Compound  Space group  System  Method  Remark  Result
intermetallic ZrPd2In  -  film, in (110) orientation,, about 7 Å thick, with lead in place of the outermost indium  DFT-r2SCAN  doubtful  density of states within about 0.2 eV of the Fermi energy 0.567 states/eV per atom
La2Fe2Al2C (lanthanum iron aluminum carbide)  C2/m, no. 12  (010)-oriented surface, 10.5 Å thin film  BEEF-vdW  -  calculated bandgap 0.00 eV